Computed values

PBEsol predicts that Si: silicon with 1 Ge and 1 Sb added, and 3 Si removed, in charge state −1, structure f18c18 has an energy from the start of -1.20 eV.
r2SCAN gives HfO2: monoclinic HfO2 with 2 Ti and 2 H added, and 2 Hf removed, structure fdfa4b an energy from the start of -1.31 eV.